compound; system; theory; remark; result
Pd at the Σ3 (112)[1-10] symmetric tilt grain boundary in bcc Mo; one solute atom per 0.73 nm²; PBEsol; only its sign in r2SCAN was checked against measurements; Rice-Wang change in work of separation per solute atom, solute at its most stable site on either fracture surface (negative if embrittling) -0.96 eV
F at the Ir/β-Si3N4 coincidence phase boundary, (111) plane of Ir against (0001) plane of β-Si3N4; Γ = 1/1.60 atoms/nm², 25:3 interface supercell, twisted by 30°, Si3N4 lattice strained 3.2% and 3.2%; PBEsol; "the same calculation in r2SCAN missed its lab check; an idealized interface, with no sites tried inside the Si3N4"; ΔW_sep per solute atom (Rice-Wang), solute on the Ir fracture surface, negative for embrittlement -0.24 eV
Ti atom at the [1-210]-axis symmetric tilt grain boundary on the (10-12) plane of hcp Ru; 1 solute atom per 0.69 nm²; PBEsol; only its sign in r2SCAN was checked against measurements; Rice-Wang change in work of separation per solute atom, solute at its most stable site on either fracture surface (negative if embrittling) -0.26 eV
Ru substituting for Al at the (101)[010] symmetric tilt grain boundary in θ-CuAl2; one solute atom per 0.92 nm²; PBEsol; "not checked against measurements; a lower structure of the clean boundary exists"; free-surface minus interface segregation energy per solute atom (Rice-Wang, negative = embrittling), with the solute at its as-cleaved surface site 0.73 eV
P at the Cu/β-Si3N4 coincidence phase boundary, (111) plane of Cu against (0001) plane of β-Si3N4; Γ = 1/0.50 atoms/nm², 9:1 interface supercell, twisted by 0°, Si3N4 lattice strained -0.3% and -0.3%; PBEsol; "the same calculation in r2SCAN missed its lab check; an idealized interface, with no sites tried inside the Si3N4; the conductor would break within itself first; the fracture surfaces are metastable"; ΔW_sep per solute atom (Rice-Wang), solute on the Cu fracture surface, negative for embrittlement -0.74 eV
interstitial oxygen at the (101) twin boundary in NiSi (MnP structure type); 1 solute atom per 1.01 nm²; PBEsol; "not checked against measurements; the fracture surfaces are metastable"; Rice-Wang change in work of separation per solute atom, solute at its most stable site on either fracture surface (negative if embrittling) -2.06 eV
Cl at the Rh/β-Si3N4 coincidence phase boundary, (111) plane of Rh against (0001) plane of β-Si3N4; Γ = 1/1.56 atoms/nm², 25:3 interface supercell, twisted by 30°, Si3N4 lattice strained 2% and 2%; RPBE; "the same calculation in r2SCAN missed its lab check; an idealized interface, with no sites tried inside the Si3N4"; ΔW_sep per solute atom (Rice-Wang), solute on the Rh fracture surface, negative for embrittlement -2.64 eV
interstitial F at the metastable form of the coincidence interface of Al-terminated θ-CuAl2(001) with N-terminated WC-type TaN(0001); Γ = 1/1.08 atoms/nm², 3:15 interface supercell, twisted by 15°, TaN lattice strained 0.1% and -3.7%; PBEsol; "the same calculation in r2SCAN missed its lab check; an idealized interface, with no sites tried inside the TaN; the clean interface may be only metastable; a lower structure may exist; the fracture surfaces are metastable; a lower, rearranged form on a fracture surface isn't counted; the conductor would break within itself first"; ΔW_sep per solute atom (Rice-Wang), solute on the CuAl2 fracture surface, negative for embrittlement -0.60 eV
Cu (fcc) sigma-3 (112)[1-10] symmetric tilt grain boundary containing S; 1 solute atom per 0.63 nm²; PBEsol; only its sign in r2SCAN was checked against measurements; free-surface minus interface segregation energy per solute atom (Rice-Wang, negative = embrittling), with the solute at its as-cleaved surface site -1.63 eV
C at the Ru(0001)/TiN(111) coincidence interface with Ti-terminated TiN; Γ = 1/1.01 atoms/nm², 16:13 interface supercell, twisted by 13.9°, TiN lattice strained 0.3% and 0.3%; r2SCAN; "this method missed its lab check; an idealized interface, with no sites tried inside the TiN; the conductor would break within itself first"; "ΔW_sep per solute atom (Rice-Wang), solute on the Ru fracture surface, negative for embrittlement 0.27 eV; Δ(2γ_int), solute on the Ru fracture surface 0.04 J m⁻²"
interstitial C at the coincidence interface of B20 CoSi(001) with O-terminated α-quartz SiO2(0001); Γ = 1/1.54 atoms/nm², 8:7 interface supercell, twisted by 0°, SiO2 lattice strained 2.9% and 1.8%; RPBE; "the same calculation in r2SCAN missed its lab check; an idealized interface, with no sites tried inside the SiO2; the partner has distorted; the host has moments that may be an artifact; the interface was relaxed in a higher electronic state; the fracture surfaces are metastable; the conductor would break within itself first; the bare oxygen-rich face may have a lower form"; ΔW_sep per solute atom (Rice-Wang), solute on the CoSi fracture surface, negative for embrittlement 0.23 eV
silicon at the coincidence-lattice interface of copper (111) with the nitrogen-terminated (111) face of TiN; Γ = 1/0.66 atoms/nm², 4:3 interface supercell, twisted by 30°, TiN lattice strained -2.4% and -2.4%; RPBE; "the same calculation in r2SCAN missed its lab check; an idealized interface, with no sites tried inside the TiN"; ΔW_sep per solute atom (Rice-Wang), solute on the Cu fracture surface, negative for embrittlement 0.00 eV
Rh-site Cu at the [1-10] symmetric tilt Σ3 (112) grain boundary in CsCl-type RhAl; 1 solute atom per 0.87 nm²; RPBE; not checked against measurements; Rice-Wang change in work of separation per solute atom, solute at its most stable site on either fracture surface (negative if embrittling) -0.43 eV
Al substituting for Si at the coincidence interface of C54 TiSi2(001) with Si-terminated 3C-SiC(111); one solute atom per 0.59 nm², matched at 3:7 surface cells, rotated by 10.7°, SiC strained by 1.6% and 1%, with a the shortest axis and c the longest; PBEsol; "the same calculation in r2SCAN missed its lab check; an idealized interface, with no sites tried inside the SiC"; ΔW_sep per solute atom (Rice-Wang), solute on the TiSi2 fracture surface, negative for embrittlement 0.27 eV
S substituting for Ru at the coincidence interface of RuAl(110) with Ta-terminated WC-type TaN(0001); one solute atom per 1.51 nm², matched at 6:10 surface cells, rotated by 24.7°, TaN strained by 1.6% and -0.5%; r2SCAN; "this method missed its lab check; an idealized interface, with no sites tried inside the TaN; the host has moments that may be an artifact; the conductor would break within itself first"; "ΔW_sep per solute atom (Rice-Wang), solute on the TaN fracture surface, negative for embrittlement -3.65 eV; W_sep(segregated) − W_sep(clean) per unit area, solute on the TaN fracture surface -0.39 J m⁻²"
C at the coincidence boundary between Ru (0001) and WC-prototype TaN (0001) terminated by N; Γ = 1/1.01 atoms/nm², 16:13 interface supercell, twisted by 13.9°, TaN lattice strained 2.2% and 2.2%; r2SCAN; "this method missed its lab check; an idealized interface, with no sites tried inside the TaN; the fracture surfaces are metastable"; "ΔW_sep per solute atom (Rice-Wang), solute on the Ru fracture surface, negative for embrittlement -1.09 eV; Δ(2γ_int), solute on the Ru fracture surface -0.17 J m⁻²"
Rh (fcc) sigma-3 (112)[1-10] symmetric tilt grain boundary containing Si; 1 solute atom per 0.71 nm²; RPBE; only its sign in r2SCAN was checked against measurements; Rice-Wang change in work of separation per solute atom, solute at its most stable site on either fracture surface (negative if embrittling) -0.33 eV
NiAl (CsCl prototype), Σ5 (310)[001] symmetric tilt GB, Ta on Ni site; 1 solute atom per 0.78 nm²; RPBE; not checked against measurements; Rice-Wang change in work of separation per solute atom, solute at its most stable site on either fracture surface (negative if embrittling) 0.63 eV
interstitial B solute at the [1-10] Σ11 (113) symmetric tilt grain boundary in C1 CoSi2; 1 solute atom per 0.94 nm²; PBEsol; "not checked against measurements; the fracture surfaces are metastable"; free-surface minus interface segregation energy per solute atom (Rice-Wang, negative = embrittling), with the solute at its as-cleaved surface site 0.47 eV
interstitial H at the coincidence interface of Al3Sc(111) with two sheets of graphene; one solute atom per 0.87 nm², matched at 3:16 surface cells, rotated by 30°, graphene strained by 1.8% and 1.8%; rev-vdW-DF2; "the same calculation in r2SCAN missed its lab check; an idealized interface, with no sites tried inside the graphene"; Rice-Wang strengthening potency per solute atom for solute remaining on graphene after fracture (negative for an embrittler) 1.87 eV
interstitial C at a Σ5 (310)[001] symmetric tilt grain boundary in C1-structured NiSi2; 1 solute atom per 0.92 nm²; PBEsol; "not checked against measurements; the fracture surfaces are metastable; the cut leaves faces that lie above the crystal's plain ones"; Rice-Wang change in work of separation per solute atom, solute at its most stable site on either fracture surface (negative if embrittling) -0.04 eV
N in an interstitial site at the commensurate WSi2(110)/TiN(111) interface, WSi2 in its tetragonal form and TiN with Ti termination; Γ = 1/0.71 atoms/nm², 4:9 interface supercell, twisted by 0.2°, TiN lattice strained 1.2% and 0.4%; r2SCAN; "this method missed its lab check; an idealized interface, with no sites tried inside the TiN; the conductor would break within itself first"; "ΔW_sep per solute atom (Rice-Wang), solute on the TiN fracture surface, negative for embrittlement -1.94 eV; W_sep(segregated) − W_sep(clean) per unit area, solute on the TiN fracture surface -0.44 J m⁻²"
interstitial N at the metastable form of the coincidence interface of Al3Sc(111) with N-terminated wurtzite AlN(000-1); Γ = 1/1.16 atoms/nm², 4:13 interface supercell, twisted by 13.9°, AlN lattice strained 3.2% and 3.2%; PBEsol; "the same calculation in r2SCAN missed its lab check; an idealized interface, with no sites tried inside the AlN; the clean interface may be only metastable; the fracture surfaces are metastable; the conductor would break within itself first; includes a transfer of charge that parted faces wouldn't have"; ΔW_sep per solute atom (Rice-Wang), solute on the AlN fracture surface, negative for embrittlement 1.72 eV
interstitial N at the Σ5 (210)[001] symmetric tilt grain boundary in L12 Al3Sc; one solute atom per 1.12 nm²; PBEsol; not checked against measurements; Rice-Wang change in work of separation per solute atom, solute at its most stable site on either fracture surface (negative if embrittling) -0.65 eV
interfacial O in the Rh(111)/N-TaN(0001) coincidence interface (N-terminated TaN, WC structure type); Γ = 1/1.00 atoms/nm², 16:13 interface supercell, twisted by 13.9°, TaN lattice strained 1.5% and 1.5%; PBEsol; "the same calculation in r2SCAN missed its lab check; an idealized interface, with no sites tried inside the TaN; the fracture surfaces are metastable"; ΔW_sep per solute atom (Rice-Wang), solute on the TaN fracture surface, negative for embrittlement -3.38 eV
Ag at the Cu/rock-salt TaN coincidence interface (Cu(111) ∥ TaN(111), Ta-terminated); Γ = 1/0.72 atoms/nm², 13:9 interface supercell, twisted by 13.9°, TaN lattice strained -2.3% and -2.3%; r2SCAN; "this method missed its lab check; an idealized interface, with no sites tried inside the TaN; the partner has distorted; the conductor would break within itself first"; "ΔW_sep per solute atom (Rice-Wang), solute on the TaN fracture surface, negative for embrittlement -0.84 eV; W_sep(segregated) − W_sep(clean) per unit area, solute on the TaN fracture surface -0.19 J m⁻²"
fcc Ir Σ5 (001) twist grain boundary containing Mn; 1 solute atom per 0.74 nm²; r2SCAN; only its sign was checked against measurements; "free-surface minus interface segregation energy per solute atom (Rice-Wang, negative = embrittling), with the solute at its as-cleaved surface site -0.14 eV; change in work of separation per unit area (solute left in its as-cleaved position) -0.03 J m⁻²"
Cl substituting for Ni at the coincidence interface of Pnma NiSi(010) with Ta-terminated WC-type TaN(0001); one solute atom per 1.42 nm², matched at 5:19 surface cells, rotated by 7.4°, TaN strained by 3.5% and -3%; r2SCAN; "this method missed its lab check; an idealized interface, with no sites tried inside the TaN; the host has moments that may be an artifact; the conductor would break within itself first"; "ΔW_sep per solute atom (Rice-Wang), solute on the NiSi fracture surface, negative for embrittlement -3.95 eV; W_sep(segregated) − W_sep(clean) per unit area, solute on the NiSi fracture surface -0.44 J m⁻²"
H at the coincidence boundary between Mo (110) and TiN (001); Γ = 1/0.84 atoms/nm², 12:10 interface supercell, twisted by 26.2°, TiN lattice strained -1.9% and -4.1%; RPBE; "the same calculation in r2SCAN missed its lab check; an idealized interface, with no sites tried inside the TiN; the fracture surfaces are metastable"; ΔW_sep per solute atom (Rice-Wang), solute on the TiN fracture surface, negative for embrittlement 0.54 eV
interstitial H at the coincidence interface of Si-terminated CoSi2(111) with two sheets of graphene; one solute atom per 1.10 nm², matched at 3:7 surface cells, rotated by 10.9°, graphene strained by 0.1% and 0.1%; RPBE+D4; "the same calculation in r2SCAN missed its lab check; an idealized interface, with no sites tried inside the graphene"; Rice-Wang strengthening potency per solute atom for solute remaining on graphene after fracture (negative for an embrittler) 2.04 eV
Cl substitution for Si at the (113) TB of C54 TiSi2; 0.72 nm² of boundary area per solute atom, cell axes in order of increasing length a, b, c; PBEsol; "not checked against measurements; the fracture surfaces are metastable"; free-surface minus interface segregation energy per solute atom (Rice-Wang, negative = embrittling), with the solute at its as-cleaved surface site -2.19 eV
Si at the coincidence interface of Cu(111) with Si-terminated 3C-SiC(111); Γ = 1/0.72 atoms/nm², 13:9 interface supercell, twisted by 13.9°, SiC lattice strained -1.4% and -1.4%; RPBE; "the same calculation in r2SCAN missed its lab check; an idealized interface, with no sites tried inside the SiC; the conductor would break within itself first; includes a transfer of charge that parted faces wouldn't have"; ΔW_sep per solute atom (Rice-Wang), solute on the SiC fracture surface, negative for embrittlement -0.64 eV